Simulation summary

When the gas-phase reaction SiH2(CH3)2 → SiH(CH3)2 + H is calculated with a collision-limit estimate on r2SCAN-D4//PBE0-D3(BJ) with Lindemann falloff (remark: not checked against measurements), the log10 of the upper limit to the rate constant in s⁻¹ at 300 °C in 100 Pa of N2 is -16.8.